Within r²SCAN+rVV10, the reaction Ru(CO)3(tmm·H)* + H2 → Ru(CO)2(tmm·H)(H2)* + CO on amorphous WO3 with 4.1 OH per nm² (a model of tungsten's native oxide), carrying the product of O-H* + Ru(tmm)(CO)3 → O-Ru(CO)3(tmm·H)* (1.46 nm² cell) (remark: one patch of a glass that a learned potential made) is found to have a length of the new Ru-H bond in the product of 2.01 Å.
Within r²SCAN+rVV10, the reaction RuH(PhEt)* + H2 → RuH(H2)* + PhEt on Si(100)-(2×1), with one H on each dimer atom, carrying the product of Ru(PhEt)(Et-chd) → Ru(PhEt)* + Et-chd (1.18 nm² cell) (remark: the precursor's own reaction is doubtful) is found to have a length of the new Ru-H bond in the product of 1.72 Å.
Within r²SCAN+rVV10, the reaction Ru(CO)3(tmm·H)* + H2 → RuH(CO)3* + tmm·H2 on amorphous MoO3 with 4.1 OH per nm² (a model of molybdenum's native oxide), carrying the product of O-H* + Ru(tmm)(CO)3 → O-Ru(CO)3(tmm·H)* (1.46 nm² cell) (remark: one patch of a glass that a learned potential made) is found to have a length of the new Ru-H bond in the product of 1.62 Å.
Within r²SCAN+rVV10, the reaction Ru(EtCp)* + H2 → RuH* + EtCpH on β-Si3N4(0001) with 6.0 OH and 6.0 NH per nm², carrying the product of O-H* + Ru(EtCp)(dmpd) → O-Ru(EtCp)* + Hdmpd (1.50 nm² cell) (remark: a structure isn't fully relaxed; the reference surface relaxed to a lower form; the slab has a lower form) is found to have a length of the new Ru-H bond in the product of 1.55 Å.
The reaction Ru(C6H6)(chd·H)* + H2 → Ru(chd·H)(H2)* + C6H6 (with the co-reactant's H-H bond parted) on a-HfO2/O-Ru(C6H6)(chd·H)* with 6.7 OH nm⁻², formed via O-H* + Ru(C6H6)(chd) → O-Ru(C6H6)(chd·H)* (1.19 nm² cell) was studied in r²SCAN+rVV10 (remark: a structure isn't fully relaxed; one patch of a glass that a learned potential made), where its length of the new Ru-H bond in the product equals 1.55 Å.
Within r²SCAN+rVV10, the reaction Ru(dmpd)* + H2 → RuH* + Hdmpd on AlN(0001), with NH2 on three in four of the top Al atoms and NH3 on the rest, carrying the product of N-H* + Ru(dmpd)2 → N-Ru(dmpd)* + Hdmpd (1.00 nm² cell) (remark: a structure isn't fully relaxed; the polar slab has an unscreened field; the precursor's own reaction is doubtful; the reference surface relaxed to a lower form) is found to have a length of the new Ru-H bond in the product of 1.63 Å.
The reaction Ru(C5H5)(CO)2* + H2 → RuH(CO)2* + CpH on amorphous TiO2 with 4.1 OH/nm² after CpRu(CO)2Et reacts as O-H* + RuCpEt(CO)2 → O-Ru(C5H5)(CO)2* + C2H6 (1.46 nm² cell) was studied in r²SCAN+rVV10 (remark: one patch of a glass that a learned potential made), where its length of the new Ru-H bond in the product equals 1.64 Å.
Within r²SCAN+rVV10, the reaction Ru(cymene)(chd·H)* + H2 → RuH(cymene)* + chd·H2 on hydroxylated monoclinic ZrO2(-111), with 4.5 bridging OH per nm², carrying the product of O-H* + Ru(cymene)(chd) → O-Ru(cymene)(chd·H)* (1.33 nm² cell) is found to have a length of the new Ru-H bond in the product of 1.55 Å.
The reaction Ru(CO)3(tmm·H)* + H2 → RuH(CO)3* + tmm·H2 on disordered RuO2 layer on Ru(0001), with 3.8 OH per nm² (a model of ruthenium's native oxide), carrying the product of O-H* + Ru(tmm)(CO)3 → O-Ru(CO)3(tmm·H)* (1.57 nm² cell) was studied in r²SCAN+rVV10 (remark: one patch of a glass that a learned potential made), where its length of the new Ru-H bond in the product equals 1.63 Å.